| Crystal | Symmetry | System | Functional | Remark | Result |
|---|---|---|---|---|---|
| AgRuAu2 | I-4m2 | - | PBEsol+DMFT | - | max. long-lived d moment (PM state) 1.150 μ_B; maximum short-time (τ = 0) d-shell moment 1.835 μ_B; quasiparticle mass enhancement factor m*/mb 2.124 |
| Hf3VN4 | P-6m2 | - | MACE-MPA-0 (machine-learned potential) | - | formation energy from the elements -1.55 eV/atom |
| GeSi5 | I-4m2, No. 119 | ε_[110] = -2%, uniaxial | GFN1-xTB (tight binding) | - | total energy per atom referenced to zero strain 2.390 meV per atom; axial stress under uniaxial loading (tensile positive) -1.678 GPa |
| CaIn2Te4 | I4/m, No. 87 | - | DFT-PBEsol | - | cell volume per atom 34.9 Å3/atom |
| tetragonal rutile SnO2 | - | (100) biaxial strain, ε = +3% | DFT-PBEsol | - | min. optical phonon freq. at Γ (imag. as negative) 120.5 cm-1 |
| BaCuAg | Amm2, No. 38 | - | rVV10 | doubtful: it includes the strain energy of another functional's geometry | mixing energy relative to BaAg2 and BaCu2 in the P6/mmm structure 14.41 meV per atom |
| AlB6N4P3 | R3m | +1.5% biaxial strain in the (0001) plane | DFT-PBEsol | - | mean density of states in a window of roughly ±0.4 eV centred on EF 0.035 states/eV per atom; total energy per atom referenced to zero strain 5.525 meV per atom; average in-plane normal stress (+ tensile, − compressive) 6.627 GPa |
| MgSnO3 | P2_1/m, No. 11 | (001) biaxial strain, ε = -1.5% | HSE06+D3(BJ) | - | min. optical phonon freq. at Γ (imag. as negative) 85.31 cm-1 |
| Na2Li3InO4 | C2, No. 5 | - | DFT-PBEsol | - | formation energy from the elements -1.55 eV/atom |
| GeTiO4 | Cmmm | on the lattice of GeSiO4 | DFT-r2SCAN | - | calculated Eg (direct) 2.020 eV |
| ordered Cd0.4Hg0.4Zn0.2S | R3m, No. 160 | (0001) biaxial strain, ε = +1.5% | DFT-r2SCAN | - | cell volume per atom 24.9 Å3/atom |
| ordered K2PdTe1.5Se0.5 | Cm, No. 8 | - | DFT-r2SCAN | doubtful | static k value 10.7 |
| Ti2Ru3AgAl2 | I-4m2, No. 119 | - | PET-MAD-S 1.6 (machine-learned potential) | - | C44 87.78 GPa; Poisson's ratio (Voigt–Reuss–Hill average) 0.294; vL (polycrystal) 5.996 km s⁻¹; transverse elastic wave velocity in the polycrystal 3.238 km s⁻¹; Debye temperature derived from elastic moduli 442.6 K |
| MoNi4 | I4/m | +3% biaxial strain in the (001) plane, other dimensions held | DFT-HSE06 | without LO-TO splitting | highest Γ-point phonon frequency 233 cm-1 |
| zincblende Si0.5Ge0.5 | F-43m, No. 216 | - | DFT-r2SCAN | - | κl,avg (300 K) 134.0 W m⁻¹ K⁻¹; lattice thermal conductivity (κxx + κyy + κzz)/3 at room temperature with one isotope per element 201.0 W m⁻¹ K⁻¹ |
| ordered In0.5Ga1.5PBi | Amm2, No. 38 | - | DFT-HSE06 | without LO-TO splitting | highest Γ-point phonon frequency 317 cm-1 |